Simulation summary

Within HSE, S on O's site next to Zn on Ga's site in β-Ga2O3 in C2/m (charge 0, spin 1/2, on the Ga site with 4 O at a mean 1.84 Å and the O site with 3 Ga at a mean 1.91 Å, about Cs symmetry, nucleus: O with 3 Ga at 1.84 to 1.94 Å, 3.08 Å from the atom with the most spin, mean of 2 alike) (remark: this charge is never the stable one) is found to have an isotropic ¹⁷O hyperfine coupling a of -5.84 MHz, an axial ¹⁷O hyperfine coupling b (A∥ = a + 2b) of -3.32 MHz, a quadrupole coupling eQVzz/h of ¹⁷O of 6.88 MHz, a field-gradient asymmetry η of 0.05, a net spin on the atom (in its Voronoi cell) of 0.020 electrons and a net s spin on the atom (in its PAW sphere) of 0.001 electrons.
One CO2 molecule in borosilicate glass with an atomic ratio B:Si = 4:15 (modeled as Si30B8O72) (at one cell's bottleneck, in a ring of 8 Si, 2 B and 10 O atoms, centred 1.78 Å from the nearest atom of the undisturbed glass, closest contact C to O 2.39 Å) was studied in r²SCAN+rVV10 (remark: not checked against measurements; the glass is a bond-switching model), where its barrier to permeation (highest point of the easiest path through the glass, relative to the free gas) equals 0.90 eV and its zero-point correction to the barrier to permeation equals 0.04 eV.
Within r²SCAN ΔSCF on HSE06 geometries, an N atom (bonded to 1 Al at 1.79 Å and 2 Ga at 1.84 to 1.85 Å; 0.0 Å from the defect's centre; 1.0 Å into the Al0.25Ga0.75N from the interface at the N face (000-1) of Al0.25Ga0.75N) at an N dangling bond (backed by two Ga and one Al) (charge -1; 1.0 Å into the Al0.25Ga0.75N from the interface at the N face (000-1) of Al0.25Ga0.75N) in a stack of SiO2 on the polar faces of Al0.25Ga0.75N (remark: atoms' shifts narrowly missed their lab check; one small model of the interface) is found to have a core-level N 1s binding-energy shift (relative to the mean line inside the Al0.25Ga0.75N without the defect) of -1.90 eV.
an isolated slab with 6 metal-atom layers built from bulk ferroelectric Pca21 ZrO2 in the (010) orientation (polarization along c, 2×1 supercell, unpassivated, 1 Si on Zr sites per 54 Å², in the surface cation layer) was studied in LDA on r²SCAN+rVV10 geometries (remark: the same calculation in r2SCAN+rVV10 missed its lab check), where its segregation energy from the film's middle (negative if favorable) equals -0.815 eV per Si.
Within HISS, the B_{Si}–Si_{N} complex in β-Si3N4 (N site with 3 Si ligands, mean bond length 1.73 Å, net spin moment 0 μB when the charge is 0 and 1 μB when it is -1) (remark: the same atoms are lower as another defect; one charge is never the lowest (negative U); such barriers missed their lab check, and real ones can be far lower) is found to have a Marcus capture barrier (electron capture at charge 0) of 0.03 eV.
the aqueous cleavage of the Si-Si bond of SiH(SiH3)(OH)-SiH3 (a cluster model of silicon) by F⁻ with NH4⁺ (3 further explicit waters, etchant at 1 mol/L, its parts already together, associative path) was studied in ωB97M-V/SMD//B3LYP-D4 (remark: this method missed its lab check), where its gas-phase electronic part of the Gibbs energy barrier at 25 °C equals -19.2 kJ/mol, its continuum solvation part of the Gibbs energy barrier at 25 °C equals 16.4 kJ/mol, its zero-point part of the Gibbs energy barrier at 25 °C equals 7.4 kJ/mol, its thermal enthalpy part of the Gibbs energy barrier at 25 °C equals -0.7 kJ/mol and its entropic (-TΔS) part of the Gibbs energy barrier at 25 °C equals 55.7 kJ/mol.
Within RPBE, a periodically ordered alloy containing 1 Mn_Ru per 16 Ru lattice sites in Ru in P63/mmc (cell formula Ru15Mn, SG P-6m2, charge 0, tensile axis [0001], other σij = 0) is found to have a true tensile stress (at 1% tensile strain) of 4.79 GPa, a true tensile stress (at 2.5% tensile strain) of 11.5 GPa, a true tensile stress (at 5% tensile strain) of 21.3 GPa, a true tensile stress (at 7.5% tensile strain) of 29.2 GPa, a true tensile stress (at 8.8% tensile strain) of 31.7 GPa and a true tensile stress (at 10% tensile strain) of 32.5 GPa.
Within ωB97M-V without VV10//ωB97X-D3(BJ), gaseous Fe(acac)3 (name: tris(acetylacetonato)iron) is found to have a dipole moment of 0.84 D.
Within CCSD(T)//ωB97X-D3(BJ), the gas-phase dissociative ionization e⁻ + SeMe(NEt2) → SeMe + NEt2⁺ (rearranged) + 2 e⁻ (remark: not checked against measurements) is found to have a thermochemical threshold energy at 0 K of 7.18 eV.
a 6-atom Nb cluster on bare TiC(100) (lowest form found, unreacted with the surface) was studied in RPBE (remark: the same calculation in r2SCAN+rVV10 missed its lab check), where its binding energy per atom against isolated adatoms (positive if bound) equals 1.05 eV, its energy to detach one atom as an isolated adatom equals 1.64 eV, its energy per atom relative to the bulk metal equals 1.06 eV, its binding energy per atom against free atoms (positive if bound) equals 5.32 eV and its energy to split into adsorbed clusters of 4 and 2 atoms equals 1.58 eV.
The band of the Mo-O stretch of O bonded to Ir and Mo (one mode per cell) at the reacting site after the step MoOCl4 → MoOCl3* + Cl* on bare Ir(111) (1.0 nm² cell) was studied in r²SCAN+rVV10 (remark: not checked against measurements; the product may have lower forms), where its infrared intensity (per cell, field normal to the surface) equals 0.1 km/mol.
Within r²SCAN+rVV10, the reaction O-H* + O-SiMe2Cl* → (O)2SiMe2* + HCl (later ligand exchange; following O-H* + SiMe2Cl2 → O-SiMe2Cl* + HCl; the grafted Si is bonded to one O of the surface) on amorphous SiO2 with 4.1 OH per nm² (1.45 nm² cell) (remark: not checked against measurements; one patch of a glass that a learned potential made) is found to have a reaction energy (to the separated products) of 0.57 eV, a reaction energy (to the adsorbed products, before desorption) of 0.26 eV and a desorption energy of the gaseous product of 0.31 eV.